First-principles data

Calculations on ZrTa₂SiC₄ in P3m1 with PET-OMat-S (machine-learned potential) yield a lowest zone-centre optic mode frequency (negative when imaginary) of 55.66 1/cm.
With PBEsol, we obtain for YAlN2 in Pna21 a lowest zone-centre optic mode frequency (negative when imaginary) of 106.5 1/cm.
Calculations on WMo₂Se₄Te₂ in Cm with PET-OMat-S+D3(BJ) (machine-learned potential) yield a lowest zone-centre optic mode frequency (negative when imaginary) of 75.27 1/cm.
Calculations on the Rh-Ag-Zn compound Rh₂AgZn₃ in Cmmm with PET-MAD-S 1.6 (machine-learned potential) yield a lowest zone-centre optic mode frequency (negative when imaginary) of 73.83 1/cm.
With SevenNet-l3i5 (machine-learned potential), we obtain for the Nb-Ru compound Nb₆Ru₇ in R-3m a lowest zone-centre optic mode frequency (negative when imaginary) of -40.74 1/cm.
With PET-OMat-S (machine-learned potential), we obtain for the Mn-Co compound Mn₅Co in P-62m a lowest zone-centre optic mode frequency (negative when imaginary) of 171.5 1/cm.
With PBEsol, we obtain for the Pd-Ni compound Pd₂Ni₃ in R-3m a lowest zone-centre optic mode frequency (negative when imaginary) of 69.38 1/cm.
With PET-OMAD-S+D3(BJ) (machine-learned potential), we obtain for GaAlSeS in P3m1 a lowest zone-centre optic mode frequency (negative when imaginary) of 53.80 1/cm.